First-principles data

The reaction O-H* + Ru(acac)2(CO)2 → O-Ru(acac)(CO)2* + Hacac (Ru(acac)2(CO)2 = bis(acetylacetonato)dicarbonylruthenium) on a-SiO2 with a surface OH coverage of 4.1 per nm² (A = 1.45 nm², P = 10 Pa) was studied in transition-state theory on ωB97M-V//r2SCAN+rVV10 (remark: r2SCAN+rVV10 missed its lab check on sticking probabilities; an approximate top, which may be no true saddle; crowded by its periodic images; one patch of a glass that a learned potential made; the saddle may be that of another motion; the slab has a lower form), where its activation energy of the reaction from the adsorbed state, from the local Arrhenius slope at 250 °C equals 1.11 eV, its decadic logarithm of the rate coefficient in s⁻¹ for reaction out of the adsorbed state at 250 °C equals 1.8, its log10 of the reverse rate constant in s⁻¹ at 250 °C equals 6.2 and its log10 of the site-normalised forward rate (s⁻¹) at 250 °C, reverse step neglected equals -2.0.
The reaction Ta(NtBu)(NMe2)3 → C10H26N4Ta* + H* (by C-H scission; Ta(NtBu)(NMe2)3 = (tert-butylimido)tris(dimethylamido)tantalum) at a full inhibitor layer of butanethiol (bound by BuSH → C4H9* + S* + ½ H2; 2.7 per nm²), less one molecule per cell, on bare tungsten(110) (A = 1.48 nm², P = 10 Pa) was studied in transition-state theory on rev-vdW-DF2//r2SCAN+rVV10 (remark: not checked against measurements; an unconfirmed saddle; the inhibitors move aside, over an unknown barrier; with estimated vibrations), where its activation energy of the reaction from the adsorbed state, from the local Arrhenius slope at 250 °C equals 0.66 eV, its decadic logarithm of the rate coefficient in s⁻¹ for reaction out of the adsorbed state at 250 °C equals 6.7, its log10 of the reverse rate constant in s⁻¹ at 250 °C equals -0.6 and its log10 of the reactive sticking coefficient at 250 °C equals -9.2.
Within transition-state theory on rev-vdW-DF2//r2SCAN+rVV10, the reaction N-H* + TiI4 → N-TiI3* + HI on a-Si3N4 with an areal density of 4.3 per nm² for NH2 and 4.3 per nm² for NH (A = 1.16 nm², P = 10 Pa) (remark: this method missed its lab check on sticking probabilities; its edge-sharing tetrahedra may be unusually reactive; one patch of a glass that a learned potential made; the slab has a lower form) is found to have an activation energy of the reaction from the adsorbed state, from the local Arrhenius slope at 250 °C of 0.47 eV, a decadic logarithm of the rate coefficient in s⁻¹ for reaction out of the adsorbed state at 250 °C of 6.7 and a log10 of the reactive sticking coefficient at 250 °C of -1.5.
The reaction Ru(EtCp)2 → C14H17Ru* + H* (by C-H scission, on the surface's metal atoms; Ru(EtCp)2 = bis(ethylcyclopentadienyl)ruthenium) at a full inhibitor layer of 1,2,4-triazole (bound by triazole → C2H2N3* + ½ H2; 5.6 per nm²) on clean (100) surface of TiN (A = 1.78 nm², P = 10 Pa) was studied in transition-state theory on r2SCAN+rVV10 (remark: not checked against measurements; from a constrained structure, not a true saddle; with estimated vibrations), where its activation energy of the reaction from the adsorbed state, from the local Arrhenius slope at 250 °C equals 3.60 eV, its lg(A/s⁻¹) for the forward reaction of the adsorbed reactant, T = 250 °C equals 13.5, its decadic logarithm of the rate coefficient in s⁻¹ for reaction out of the adsorbed state at 250 °C equals -21.1 and its log10 of the reactive sticking coefficient at 250 °C equals -30.8.
Within transition-state theory on r2SCAN+rVV10, the reaction O-H* + Mo(NtBu)2(NMe2)2 → O-Mo(NtBu)2(NMe2)* + HNMe2 (Mo(NtBu)2(NMe2)2 = bis(tert-butylimido)bis(dimethylamido)molybdenum) at a full inhibitor layer of bis(dimethylamino)dimethylsilane (bound by SiMe2(NMe2)2 + H* → SiC4H12N* + C2H7N; 1.8 per nm²), less one molecule per cell, on a-Al2O3 with a surface OH coverage of 7.2 per nm² (A = 1.11 nm², P = 10 Pa) (remark: not checked against measurements; crowded by its periodic images; from a constrained structure, not a true saddle; one patch of a glass that a learned potential made; the slab has a lower form; the top may be a constrained point on the way into the layer; with estimated vibrations) is found to have an activation energy of the reaction from the adsorbed state, from the local Arrhenius slope at 250 °C of 0.69 eV, a lg(A/s⁻¹) for the forward reaction of the adsorbed reactant, T = 250 °C of 12.1 and a decadic logarithm of the rate coefficient in s⁻¹ for reaction out of the adsorbed state at 250 °C of 5.5.
The reaction Ru(dmbd)(CO)3 → C9H9O3Ru* + H* (by C-H scission; Ru(dmbd)(CO)3 = tricarbonyl(2,3-dimethylbutadiene)ruthenium) at a full inhibitor layer of acetylacetone (enol) (bound by Hacac → C5H7O2* + ½ H2; 2.5 per nm²) on bare ruthenium(0001) (A = 1.57 nm², P = 10 Pa) was studied in transition-state theory on r2SCAN+rVV10 (remark: not checked against measurements; an unconfirmed saddle; its electronic state is in doubt; with estimated vibrations), where its activation energy of the reaction from the adsorbed state, from the local Arrhenius slope at 250 °C equals 1.72 eV, its lg(A/s⁻¹) for the forward reaction of the adsorbed reactant, T = 250 °C equals 11.7, its decadic logarithm of the rate coefficient in s⁻¹ for reaction out of the adsorbed state at 250 °C equals -4.8 and its log10 of the reactive sticking coefficient at 250 °C equals -16.7.
The reaction Hf(OtBu)4 → C16H35HfO4* + H* (by C-H scission; Hf(OtBu)4 = tetrakis(tert-butoxo)hafnium) at a full inhibitor layer of pyridine (bound by pyridine → C5H4N* + ½ H2; 4.7 per nm²) on bare copper(111) (A = 1.48 nm², P = 10 Pa) was studied in transition-state theory on r2SCAN+rVV10 (remark: not checked against measurements; a higher saddle may lie on the way; the inhibitors move aside, over an unknown barrier; with estimated vibrations), where its activation energy of the reaction from the adsorbed state, from the local Arrhenius slope at 250 °C equals 3.03 eV, its lg(A/s⁻¹) for the forward reaction of the adsorbed reactant, T = 250 °C equals 11.6, its decadic logarithm of the rate coefficient in s⁻¹ for reaction out of the adsorbed state at 250 °C equals -17.6, its log10 of the reverse rate constant in s⁻¹ at 250 °C equals 9.7 and its log10 of the reactive sticking coefficient at 250 °C equals -31.1.
The reaction Mo(PhEt)2 → C16H19Mo* + H* (by C-H scission; Mo(PhEt)2 = bis(ethylbenzene)molybdenum) at a full inhibitor layer of bis(dimethylamino)dimethylsilane (bound by SiMe2(NMe2)2 → SiC6H17N2* + ½ H2; 2.0 per nm²) on bare Mo(110) (1.54 nm² cell, gas at 10 Pa) was studied in transition-state theory on r2SCAN+rVV10 (remark: not checked against measurements; the inhibitors move aside, over an unknown barrier; with estimated vibrations), where its activation energy of the reaction from the adsorbed state, from the local Arrhenius slope at 250 °C equals 1.12 eV, its lg(A/s⁻¹) for the forward reaction of the adsorbed reactant, T = 250 °C equals 12.5, its decadic logarithm of the rate coefficient in s⁻¹ for reaction out of the adsorbed state at 250 °C equals 1.7 and its log10 of the reverse rate constant in s⁻¹ at 250 °C equals 2.5.
The reaction butanal → C4H7O* + H* (as an enolate) on a-HfO2 with a surface OH coverage of 6.7 per nm² (A = 1.19 nm², P = 10 Pa) was studied in transition-state theory on HSE06-D3(BJ)//r2SCAN+rVV10 (remark: r2SCAN+rVV10 missed its lab check on sticking probabilities; one patch of a glass that a learned potential made), where its activation energy of the reaction from the adsorbed state, from the local Arrhenius slope at 250 °C equals 0.84 eV, its decadic logarithm of the rate coefficient in s⁻¹ for reaction out of the adsorbed state at 250 °C equals 4.5, its log10 of the reverse rate constant in s⁻¹ at 250 °C equals 6.1 and its log10 of the site-normalised forward rate (s⁻¹) at 250 °C, reverse step neglected equals 1.9.